First-principles data

crystal; system; functional; remark; Gibbs free energy change on adsorption (harmonic) at 200 °C and 10 Pa [eV]; Gibbs free energy change on adsorption (harmonic) at 300 °C and 10 Pa [eV]; Gibbs free energy change on adsorption (harmonic) at 400 °C and 10 Pa [eV]
Cl* on Rh(111); -; optB88-vdW//rev-vdW-DF2; the same calculation in rev-vdW-DF2 missed its lab check on binding energies; -2.50; -2.29; -2.09
AlH3 adsorbate on W(110); -; optB88-vdW//rev-vdW-DF2; the same calculation in rev-vdW-DF2 missed its lab check on binding energies; -2.16; -1.92; -1.69
NH3 adsorbate on Ru(10-11); -; rev-vdW-DF2; this method missed its lab check on binding energies; -0.11; 0.10; 0.31
H2 surface species on C54-TiSi2(131) with Si and Ti in the outermost layer (axis lengths a < b < c); -; rev-vdW-DF2; this method missed its lab check on binding energies; 0.53; 0.70; 0.88
TiBr4 on Al-terminated gamma-TiAl(110); -; r2SCAN+rVV10//rev-vdW-DF2; "the same calculation in rev-vdW-DF2 missed its lab check on binding energies; the slab's lower magnetic state isn't used"; -1.19; -0.92; -0.65
H2O adsorbed on Co(0001); -; r2SCAN+rVV10//rev-vdW-DF2; the same calculation in rev-vdW-DF2 missed its lab check on binding energies; 0.50; 0.71; 0.91
Al(N(CH3)2)(CH3)2 adsorbed on Mo(321); -; RPBE//rev-vdW-DF2; "the same calculation in rev-vdW-DF2 missed its lab check on binding energies; some starts fell apart, so it may be short-lived"; -0.01; 0.29; 0.60
adsorbed HCN on silicon-terminated MoSi2(10-11) (hexagonal polymorph); -; optB88-vdW//rev-vdW-DF2; the same calculation in rev-vdW-DF2 missed its lab check on binding energies; -0.71; -0.44; -0.17
CH2NH(ads) on CoAl(110) with Al/Co termination; -; rev-vdW-DF2; this method missed its lab check on binding energies; -0.69; -0.41; -0.13
Ni(CH2CHCH2)Cp adsorbed on Ni(111); -; rev-vdW-DF2; this method missed its lab check on binding energies; 0.16; 0.42; 0.67
AlH3(ads) on IrAl(110) with Al/Ir termination; -; RPBE//rev-vdW-DF2; "the same calculation in rev-vdW-DF2 missed its lab check on binding energies; a bond is so stretched that an adsorbate may be little more than its pieces"; -2.06; -1.83; -1.60
CH3NH2 on Si-terminated TiSi(210) (b < c < a setting); -; RPBE//rev-vdW-DF2; the same calculation in rev-vdW-DF2 missed its lab check on binding energies; 0.46; 0.70; 0.94
HMe-amd adsorbed on Ru/Si-terminated CsCl-type RuSi(110); HMe-amd: N,N'-dimethylacetamidine; rev-vdW-DF2; this method missed its lab check on binding energies; 0.07; 0.35; 0.62
surface-bound CH3C(CH2)NCCH2 on silicon-terminated CoSi2(111); -; rev-vdW-DF2; this method missed its lab check on binding energies; -0.84; -0.54; -0.24
CH3C(CH3)NC(CH3)O adsorbate on Cu(111); -; r2SCAN+rVV10//rev-vdW-DF2; the same calculation in rev-vdW-DF2 missed its lab check on binding energies; 0.23; 0.55; 0.86
CH3CH2CHCH2 adsorbate on Ir(211); -; r2SCAN+rVV10//rev-vdW-DF2; the same calculation in rev-vdW-DF2 missed its lab check on binding energies; -1.14; -0.87; -0.60
Ta(CH3)3Cl2 adsorbed on (10-11)-oriented ε-TaN terminated by nitrogen atoms; -; r2SCAN+rVV10//rev-vdW-DF2; "the same calculation in rev-vdW-DF2 missed its lab check on binding energies; some starts fell apart, so it may be short-lived"; -2.17; -1.84; -1.51
SiBr3CH3 adsorbed on Si-terminated tetragonal WSi2(112); -; rev-vdW-DF2; this method missed its lab check on binding energies; 0.78; 1.03; 1.29
SiF3CH3 adsorbed on Ni/Si-terminated NiSi(111); -; rev-vdW-DF2; this method missed its lab check on binding energies; 0.82; 1.04; 1.26
ring-closed CH(SiH3)CHCHCHCH adsorbed on the silicon-terminated (110) face of Mo3Si; -; optB88-vdW//rev-vdW-DF2; the same calculation in rev-vdW-DF2 missed its lab check on binding energies; -0.39; -0.08; 0.22
SiBr3CH3 adsorbed on Si-terminated TaSi2(10-12); -; rev-vdW-DF2; this method missed its lab check on binding energies; 0.78; 1.04; 1.29
PF3 adsorbed on Co/Si-terminated CoSi(100); -; optB88-vdW//rev-vdW-DF2; the same calculation in rev-vdW-DF2 missed its lab check on binding energies; -0.57; -0.32; -0.07
HfBr4 on Si-terminated HfSi(210) (b < c < a setting); -; r2SCAN+rVV10//rev-vdW-DF2; the same calculation in rev-vdW-DF2 missed its lab check on binding energies; -1.55; -1.27; -0.99
surface-bound SiBr3N(CH3)2 on silicon-terminated NbSi2(10-12); -; rev-vdW-DF2; this method missed its lab check on binding energies; 0.66; 0.94; 1.23